{"compound": "Mn2Ir4InAl", "space_group": "P4/mmm", "method": "rVV10", "longitudinal sound velocity vl (polycrystalline) [km/s]": 4.621, "transverse sound velocity vt of the polycrystalline aggregate [km/s]": 2.280, "elastic Debye temperature θD [K]": 308.6}
{"compound": "ScBN2", "space_group": "C2/m, No. 12", "system": "+2% axial strain in the [100] direction", "method": "DFT (PBEsol)", "V/N [Å³/atom]": 9}
{"compound": "FeCo2Rh", "space_group": "I-4m2, No. 119", "method": "BLYP", "magnetic moment [μ_B/atom]": 1.4}
{"compound": "MgY2Ag", "space_group": "Ima2, No. 46", "method": "PET-OMAD-S (machine-learned potential)", "remark": "doubtful: it relaxed to a cell whose proportions differ from the given one's by over 8%", "formation energy from the elements [eV/atom]": -0.1}
{"compound": "C3H6N8", "space_group": "P-1, No. 2", "method": "r2SCAN+D3(BJ)", "largest C–ligand distance in the first coordination shell [Å]": 1.386}
{"compound": "GeZnSi2O6", "space_group": "P3m1", "method": "DFT (r2SCAN)", "reflectance at 589 nm [%]": 21.20, "real part of the complex refractive index at 589 nm": 2.671, "imaginary refractive index (589 nm)": 0.290, "real part of the complex refractive index at 193 nm": 2.221, "imaginary refractive index (193 nm)": 0.781}
{"compound": "MgMnF6", "space_group": "P312, No. 149", "method": "SCAN", "remark": "doubtful", "hole effective mass mh* harmonically averaged over directions [m0]": 3.353}
{"compound": "FeAg12In3", "space_group": "P4/mmm", "method": "DFT (PBEsol)", "magnetic moment [μ_B/atom]": 0.2}
{"compound": "HfNbPtS6", "space_group": "P3m1, No. 156", "system": "(0001)-plane biaxial strain: -3%", "method": "r2SCAN+D3(BJ)", "lattice constant a [Å]": 3.408, "c-axis length [Å]": 17.32, "ρ_calc [g/cc]": 6.281, "mean NN distance [Å]": 2.443, "minimum first-shell distance around Nb [Å]": 2.478, "largest Nb–ligand distance in the first coordination shell [Å]": 2.479}
{"compound": "C20H18", "space_group": "C2, No. 5", "system": "at 3 GPa", "method": "non-SCC DFTB+LJ (tight binding)", "computed bandgap [eV]": 3.6}
{"compound": "Mo2S2SeTe", "system": "nanosheet, +0.8% in-plane biaxial strain", "method": "PET-OMAD-S (machine-learned potential)", "energy relative to the unstrained structure [meV per atom]": 1.594, "mean normal membrane stress (tension positive) [N/m]": 1.035}
{"compound": "Cs2CdSnTeSe3", "space_group": "Cmm2, No. 35", "method": "SevenNet-l3i5 (machine-learned potential)", "V/N [Å³/atom]": 38}
{"compound": "Cs2CdClI3", "space_group": "Immm, No. 71", "method": "DFT (PBEsol)", "bulk elastic modulus [GPa]": 15}
{"compound": "Cs2InBiI6", "space_group": "R3", "method": "DFT (PBEsol)", "lattice constant a [Å]": 8.825, "c-axis length [Å]": 20.90, "ρ_calc [g/cc]": 4.775, "mean NN distance [Å]": 3.246, "minimum first-shell distance around I [Å]": 3.065, "largest I–ligand distance in the first coordination shell [Å]": 3.196}
{"compound": "LiLuS2", "space_group": "R-3m, No. 166", "system": "(0001)-plane biaxial strain: -4.5%", "method": "DFT (LDA)", "V/N [Å³/atom]": 17}
{"compound": "Ir2Ni", "space_group": "Cmmm", "method": "DFT (r2SCAN)", "N(E) within ~0.4 eV of EF [states/eV per atom]": 1.049, "spin polarisation in the vicinity of the Fermi level [%]": -8.90, "largest on-site spin moment [Bohr magnetons]": 0.698}
{"compound": "K2CaPbI6", "space_group": "Fm-3m, No. 225", "method": "MACE-MPA-0 (machine-learned potential)", "V/N [Å³/atom]": 50}
{"compound": "Li2BeSnSe4", "space_group": "I-4", "system": "at 1 GPa", "method": "hybrid DFT (HSE06)", "ΔV/V [%]": -2.392}
{"compound": "MnFe3PtPd", "space_group": "Pmm2, No. 25", "method": "DFT (LDA)", "remark": "doubtful", "formation energy from the elements [eV/atom]": 0.0}
{"compound": "Ag5Al3", "space_group": "P3m1", "method": "PET-OMat-S (machine-learned potential)", "c44 [GPa]": 20.10, "νH": 0.379, "longitudinal sound velocity vl (polycrystalline) [km/s]": 3.886, "transverse sound velocity vt of the polycrystalline aggregate [km/s]": 1.713, "elastic Debye temperature θD [K]": 222.8}
{"compound": "TiTe2", "system": "nanosheet", "method": "DFT (r2SCAN)", "workfunction [eV]": 4.9}
{"compound": "Ir5Cu2Ni", "space_group": "R-3m, No. 166", "method": "DFT (PBEsol)", "ρ_calc [g/cc]": 18.15, "mean NN distance [Å]": 2.520, "lattice constant a [Å]": 4.199, "c-axis length [Å]": 20.61, "mean first-shell distance at the Ir site [Å]": 2.692}
{"compound": "SnSe3", "space_group": "P4/nmm, No. 129", "method": "DFT (PBEsol)", "remark": "doubtful: it relaxed to a cell whose proportions differ from the given one's by over 8%", "c33 [GPa]": 38.81, "c44 [GPa]": 3.56, "νH": 0.365}
{"compound": "Zn2Sb2O7", "space_group": "C2/m, No. 12", "system": "+1.2% axial strain in the [001] direction", "method": "hybrid DFT (HSE06)", "V/N [Å³/atom]": 15}